Task: estimate the r2SCAN+rVV10 result for Ba2MnInS5 (barium manganese indium sulfide) in Cmc21.
Answer: mean Bader charge on barium atoms 1.49 e, mean Bader charge on manganese atoms 1.24 e, mean Bader charge on indium atoms 1.40 e and mean Bader charge on sulfur atoms -1.12 e

Q: What does r2SCAN give for the La-Co compound La5Co4 in C2/m?
A: The cell volume per atom is 25.5 Å^3/atom.

Task: estimate the r2SCAN result for Sr6Ag3Fe5O10Se4 in C222.
Answer: minimum iron–oxygen bond distance d_min 1.86 angstrom, minimum strontium–oxygen bond distance d_min 2.51 angstrom, minimum iron–selenium bond distance d_min 2.66 angstrom and minimum silver–selenium bond distance d_min 2.73 angstrom

Q: What does r2SCAN+U give for NaNi2NpO6 in R3?
A: The hole effective mass mh* in the (001) plane is 12 m₀ and the effective mass of holes in the c direction is 16 m₀.

Q: What does r2SCAN give for Fe3Ni2 in R-3m?
A: The ρλ product along the least favorable axis is 10.6 ×10⁻¹⁶ Ω m² and the degree of transport spin polarisation is 60 %.

Task: estimate the r2SCAN result for AgCoS2 (silver cobalt sulfide) in P63/mmc.
Answer: electric field gradient Vzz at Ag -20.4 ×10²¹ V/m², asymmetry parameter η of the Ag EFG tensor 0.00, electric field gradient Vzz at Co 3.47 ×10²¹ V/m², asymmetry parameter η of the Co EFG tensor 0.00, magnitude of the Co quadrupole coupling constant 35.3 MHz and highest ν_NQR(Co) 7.56 MHz

Task: estimate the r2SCAN result for the Ag-Zn-Ga compound AgZn4Ga in C2/m.
Answer: N(EF) 0.26 per eV per atom

Q: What does r2SCAN give for the Ti-Ir-Sn compound Ti8IrSn2 in Immm?
A: The electric field gradient Vzz at Sn is -6.11 ×10²¹ V/m² and the asymmetry parameter η of the Sn EFG tensor is 0.67.

Task: estimate the r2SCAN+rVV10 result for Cs3GaSe3 (cesium gallium selenide) in C2/m.
Answer: mean Cs Bader volume 40.2 Å3, mean Ga Bader volume 14.9 Å3 and mean Se Bader volume 42.5 Å3

Task: estimate the r2SCAN result for Mg8Au3Sn2 in Cmmm.
Answer: ρλ product along the least favorable axis 32.5 ×10⁻¹⁶ Ω m²

Q: What does r2SCAN give for Ca3LaAg2 in Pmc21?
A: The total magnetic moment per atom is 0.03 μ_B/atom.

Q: What does r2SCAN give for the Ca-Pd-Sn compound Ca2Pd9Sn3 in Cmcm?
A: The minimum palladium–tin bond distance d_min is 2.58 angstrom and the minimum calcium–palladium bond distance d_min is 3.07 angstrom.

Q: What does r2SCAN give for Li2CeCoH8 (lithium cerium cobalt hydride) in P-3m1?
A: The mean Li Bader volume is 3.2 Å3, the mean Ce Bader volume is 19.9 Å3, the mean Co Bader volume is 10.9 Å3 and the mean H Bader volume is 7.9 Å3.

Q: What does r2SCAN give for Sc3AgS (scandium silver sulfide) in Pnma?
A: The electric field gradient Vzz at Ag is 8.81 ×10²¹ V/m², the asymmetry parameter η of the Ag EFG tensor is 0.57, the electric field gradient Vzz at S is 0.50 ×10²¹ V/m², the asymmetry parameter η of the S EFG tensor is 0.71, the magnitude of the S quadrupole coupling constant is 0.834 MHz and the highest ν_NQR(S) is 0.450 MHz.

Q: What does r2SCAN+U shifted to the HSE06 gap give for CoP3O9 in Pccn?
A: The refractive index at 589 nm for light polarized along a is 1.72, the refractive index along the b axis at 589 nm is 1.81 and the RI at 589 nm (along c) is 1.74.

Q: What does r2SCAN+rVV10 give for BaLaAlSe4 (barium lanthanum aluminum selenide) in P21/m?
A: The bandgap pressure coefficient αP is -85.3 meV/GPa, the calculated bandgap volume deformation potential αV is 3.34 eV, the calculated change in the smallest direct energy gap per unit volumetric strain is 3.71 eV and the K is 39.2 GPa.

Task: estimate the r2SCAN+rVV10 result for NaCa2SbCl8 in P2/m.
Answer: mean Bader charge on sodium atoms 0.89 e, mean Bader charge on calcium atoms 1.60 e, mean Bader charge on antimony atoms 1.74 e and mean Bader charge on chlorine atoms -0.73 e

Q: What does r2SCAN give for the Cr-Ni-Pt compound CrNi14Pt in P4/mmm?
A: The free-carrier plasma frequency is 4.53 eV, the r.m.s. Fermi speed is 2.75 ×10⁵ m/s, the ρ0 × λ is 8.12 ×10⁻¹⁶ Ω m², the minimum unscreened plasma frequency is 4.39 eV, the maximum plasma frequency is 4.61 eV and the ρ × λ (best axis) is 7.84 ×10⁻¹⁶ Ω m².

Task: estimate the r2SCAN result for La2Ni3GaGe4 (lanthanum nickel gallium germanide) in P-4m2.
Answer: mean Bader charge on lanthanum atoms 1.51 e, mean Bader charge on nickel atoms -0.43 e, mean Bader charge on gallium atoms 0.08 e and mean Bader charge on germanium atoms -0.45 e

Q: What does r2SCAN+rVV10 shifted to the HSE06 gap give for Tl2ErInI6 (thallium erbium indium iodide) in R3?
A: The index of refraction at 589 nm for light polarized perpendicular to the c-axis is 2.39 and the RI at 589 nm (along c) is 2.30.

Task: estimate the r2SCAN result for CeOs2B2 (cerium osmium boride) in Fddd.
Answer: ε2 at 3 eV excluding the intraband (Drude) term 15 and ε2 at 5 eV excluding the intraband (Drude) term 9.1

Task: estimate the r2SCAN result for Gd2HfS5 (gadolinium hafnium sulfide) in Pnma.
Answer: electron DOS effective mass 0.88 m₀, effective conduction band density of states (300 K) 2.1e+19 per cm³, energy difference from the first conduction band to the next with the same spin 0.25 eV, hole effective mass 0.69 m₀, m*_DOS,h 0.66 m₀ and hole effective density of states (Nv) at room temperature 1.3e+19 per cm³

Q: What does HSE06 give for C13H15NO4S in P21?
A: The calculated Eg (direct) is 4.52 eV and the calculated band gap including spin-orbit coupling is 4.44 eV.

Task: estimate the r2SCAN+rVV10 result for K4Sm3TbTe8 (potassium samarium terbium telluride) in R-3m (remark: 4f levels left out).
Answer: calculated band gap 1.49 eV

Task: estimate the r2SCAN+rVV10 result for Sr2CoN in P4/mmm.
Answer: magnitude of the Co quadrupole coupling constant 2.67 MHz, highest ν_NQR(Co) 0.564 MHz, electric field gradient Vzz at N -2.60 ×10²¹ V/m², asymmetry parameter η of the N EFG tensor 0.00, magnitude of the N quadrupole coupling constant 1.29 MHz and highest ν_NQR(N) 0.965 MHz

Q: What does r2SCAN give for the Ba-Ca-Ga compound BaCaGa in C2/m?
A: The width of the hyperbolic region is 0.00 eV and the average interband ε₂ between 800 and 2500 nm is 27.

Task: estimate the r2SCAN result for RbTi2(PO4)3 in R-3c.
Answer: minimum phosphorus–oxygen bond distance d_min 1.53 angstrom, minimum titanium–oxygen bond distance d_min 1.94 angstrom and minimum rubidium–oxygen bond distance d_min 2.88 angstrom

Task: estimate the r2SCAN result for Ba2YInO5 in Cmc21.
Answer: bandgap pressure coefficient αP 9.2 meV/GPa, calculated bandgap volume deformation potential αV -0.73 eV, calculated change in the smallest direct energy gap per unit volumetric strain -0.73 eV and K 79.2 GPa

Q: What does r2SCAN give for the Ca-Pd-Sn compound CaPd9Sn2 in P4/mmm?
A: The Ca 3d PDOS at EF (states/eV/Ca atom) is 0.19, the Pd 4d PDOS at EF (states/eV/Pd atom) is 0.46, the Sn 5s PDOS at EF (states/eV/Sn atom) is 0.075 and the Sn 5p PDOS at EF (states/eV/Sn atom) is 0.16.

Task: estimate the r2SCAN result for Sc3Rh3Ge2Si in P-62m.
Answer: ρλ product along the least favorable axis 92.0 ×10⁻¹⁶ Ω m²

Q: What does r2SCAN give for SrNi3Cu9 in C2/m?
A: The cell volume per atom is 13.0 Å^3/atom.

Task: estimate the r2SCAN result for the Ba-In-Ga compound BaIn11Ga in C2/m.
Answer: ε2 at 0.5 eV excluding the intraband (Drude) term 178, ε2 at 0.75 eV excluding the intraband (Drude) term 113, ε2 at 1 eV excluding the intraband (Drude) term 80, ε2 at 1.25 eV excluding the intraband (Drude) term 60, ε2 at 1.5 eV excluding the intraband (Drude) term 42 and ε2 at 2 eV excluding the intraband (Drude) term 22